{"compound": "bare Cu2O(111)", "system": "ligand transfer O* + Hacac → O-H* + acac*, which hands acac to a top Cu atom (originally bonded to 1 O), 1.24 nm² cell", "method": "r2SCAN+rVV10", "O-Cu distance at the transition state (a bond that the reaction forms) [Å]": 1.83, "H-O distance at the transition state (a bond that the reaction forms) [Å]": 1.19, "H-O distance at the transition state (a bond that the reaction breaks) [Å]": 1.22, "lower bound on the transition state's imaginary frequency [cm-1]": 387}